DFT results

Formula, Case, Theory, Remark, Result
decomposition of SiH₂I₂* to SiH₂I* + I* on Ni/Si-terminated NiSi(111) preloaded with 5.2 I/nm², cell cross-section 1.16 nm^2, r2SCAN+rVV10//rev-vdW-DF2, the same calculation in rev-vdW-DF2 missed its lab check on clean surfaces' barriers; it may split as it lands; the surface itself rearranges, activation barrier relative to the adsorbed reactant 1.70 eV
"CH₂C(a) → CH₂(a) + C(a), Ti₅Si₃(0001), Si/Ti termination", -, optB88-vdW//rev-vdW-DF2, the same calculation in rev-vdW-DF2 missed its lab check; the program warned about an electronic state; an adsorbed atom has sunk below the surface, activation barrier relative to the adsorbed reactant 0.14 eV
the reaction Al(CH3)ClF* → AlClF* + CH3* on Al/Ru-terminated RuAl(110), -, r2SCAN+rVV10//rev-vdW-DF2, the same calculation in rev-vdW-DF2 missed its lab check; the slab's lower magnetic state isn't used, activation barrier relative to the adsorbed reactant 0.13 eV; transition-state energy referenced to the vapour-phase reactant -2.08 eV
"CH₃CH(CH₃)N* → CH₃C(CH₃)N* + H*, Al/Cu-terminated η2-CuAl(001), axes b < c < a", -, RPBE//rev-vdW-DF2, -, activation barrier relative to the adsorbed reactant 0.11 eV
surface decomposition of AlClF₂* to AlClF* + F* on the Al termination of Ni₂Al₃(101̄1), -, rev-vdW-DF2, this method missed its lab check, activation barrier relative to the adsorbed reactant 0.54 eV; transition-state energy referenced to the vapour-phase reactant -2.04 eV
the reaction Al(CH3)2Cl* → Al(CH3)2* + Cl* on Al-terminated NiAl(100), -, optB88-vdW//rev-vdW-DF2, the same calculation in rev-vdW-DF2 missed its lab check; it probably has a faster way to split, activation barrier relative to the adsorbed reactant 0.17 eV; transition-state energy referenced to the vapour-phase reactant -1.84 eV
reaction CCCHCC* → CCHCC* + C* on Al/Cu-terminated θ-CuAl₂(101), -, r2SCAN+rVV10//rev-vdW-DF2, "the same calculation in rev-vdW-DF2 missed its lab check; the saddle has no imaginary mode on a rigid slab; the barrier may be too low, as DFT didn't follow the whole path", activation barrier relative to the adsorbed reactant 1.88 eV
elementary step Rh(CH₂CHCH₂)* + * → Rh* + CH₂CHCH₂* on Rh(100), -, optB88-vdW//rev-vdW-DF2, the same calculation in rev-vdW-DF2 missed its lab check; an earlier saddle may be higher, activation barrier relative to the adsorbed reactant 0.24 eV
SiH₃CH₃* → CH₃* + SiH₃* on CoSi₂(111) with Si termination and a CO precoverage of 3.6 per nm², cell cross-section 1.12 nm^2, optB88-vdW//rev-vdW-DF2, the same calculation in rev-vdW-DF2 missed its lab check on clean surfaces' barriers, "activation barrier relative to the adsorbed reactant 1.77 eV; reverse activation energy relative to the separately adsorbed products 2.13 eV; transition-state energy referenced to the vapour-phase reactant 1.31 eV; transition-state destabilization relative to the clean surface, both energies referenced to the gas (positive = less stable) -0.15 eV"
the reaction HfCp2Cl2* → HfCpCl2* + (Cp)* on Hf/N-terminated HfN(100), -, r2SCAN+rVV10//rev-vdW-DF2, the same calculation in rev-vdW-DF2 missed its lab check; DFT didn't follow the whole path, activation barrier relative to the adsorbed reactant 0.02 eV; transition-state energy referenced to the vapour-phase reactant -2.25 eV
reaction Ru(hfac)2(CO)2* → Ru(hfac)(CO)2* + hfac* on Ru(0001) precovered with 15.7 Zn per nm², "1.59 nm² cell, hfac: hexafluoroacetylacetonate", optB88-vdW//rev-vdW-DF2, the same calculation in rev-vdW-DF2 missed its lab check on clean surfaces' barriers; DFT didn't follow the whole path, activation barrier relative to the adsorbed reactant 0.97 eV; transition-state energy referenced to the vapour-phase reactant 0.31 eV
the reaction Al(CH3)2* → Al(CH3)* + CH3* on Co(0001), -, rev-vdW-DF2, this method missed its lab check, activation barrier relative to the adsorbed reactant 0.02 eV
the reaction Ti(CH3)2Cp2* → Ti(CH3)2(Cp)* + (Cp)* on Si/Ti-terminated C54-TiSi2(131) (axes a < b < c), -, rev-vdW-DF2, "this method missed its lab check; only an estimate, as no saddle converged", activation barrier relative to the adsorbed reactant 1.27 eV; transition-state energy referenced to the vapour-phase reactant -0.60 eV
CH₃CH₂I* → CH₃CHI* + H* on Mo(110) precovered with 5.3 Br/nm², cell cross-section 1.12 nm^2, rev-vdW-DF2, "this method missed its lab check on clean surfaces' barriers; the layer rearranges into a higher form than its reference, and a lower one may exist; the path may rise further; only an estimate, as no saddle converged; further bonds break past the saddle; the top lies below the separated reactants or products", activation barrier relative to the adsorbed reactant 0.29 eV
the reaction Pt(CH3)3(Cp)* → Pt(CH3)2(Cp)* + CH3* on Si-terminated PtSi(011) (axes b < a < c) precovered with 5.7 Cl per nm², 1.58 nm² cell, optB88-vdW//rev-vdW-DF2, the same calculation in rev-vdW-DF2 missed its lab check on clean surfaces' barriers; the surface itself rearranges, activation barrier relative to the adsorbed reactant 1.01 eV; transition-state energy referenced to the vapour-phase reactant 0.41 eV
HCO* → CH* + O* on the Sc/Si-terminated ScSi(010) surface (lattice constants c < a < b), -, rev-vdW-DF2, this method missed its lab check, activation barrier relative to the adsorbed reactant 0.74 eV